First-principles data

reaction N2H4* → 2 NH2* on Ru(0001) precovered with 0.6 cymene per nm², 1.59 nm² cell, cymene: p-cymene
functional: rev-vdW-DF2
remark: this method missed its lab check on clean surfaces' barriers; the clean surface's cell may differ in width
ETS(covered) − ETS(clean), both relative to the gas phase: 0.27 eV

the reaction NH3* → NH2* + H* on Mo(110) precovered with 2.9 (CH3)3CN per nm², 1.75 nm² cell
functional: rev-vdW-DF2
remark: this method missed its lab check on clean surfaces' barriers; the clean surface's cell may differ in width
ETS(covered) − ETS(clean), both relative to the gas phase: 0.20 eV

the reaction Rh(CO)* → Rh* + CO* on Rh(111) precovered with 9.9 AlCl per nm², 1.01 nm² cell
functional: rev-vdW-DF2
remark: this method missed its lab check on clean surfaces' barriers
ETS(covered) − ETS(clean), both relative to the gas phase: 1.09 eV